1. Ge(100)-(2×1), with one H on each dimer atom, after adsorbing 0.8 O per nm², 1.28 nm² cell: r2SCAN+rVV10 (remark: from a provisional projection) ICOHP_avg,before of retained Ge–Ge back bonds for surface Ge that ends up bonded to 1 added O -5.08 eV, ⟨ICOHP⟩ of intact Ge–Ge backbonds, after modification, surface Ge with 1 added O -5.08 eV